Computed values

We ran rev-vdW-DF2 on the (010) surface of VRh5 in Cmmm (22.5 Å film) (remark: doubtful: it includes the strain energy of another functional's geometry) and found that its E_surf is 2.51 J m-2. When the (010) surface plane of Ti₂NbB₄ in Immm, orthorhombic (film 8.1 angstroms in thickness) is calculated with GGA-PBEsol, the calculated band-gap energy is 0.00 eV. We ran r²SCAN on MgTiIrAl in F-43m, cubic and found that its a-axis length is 6.215 angstrom, its mass density is 8.061 g/cc, its mean nearest-neighbor separation is 2.691 angstrom and its shortest nearest-neighbor distance is 2.691 angstrom. We ran GGA-PBEsol on a neutral Ta-on-Nb antisite in Ta3Nb2N5 in P-6m2 (40-atom cell, from the pure elements) and found that its energy of formation is -0.02 eV.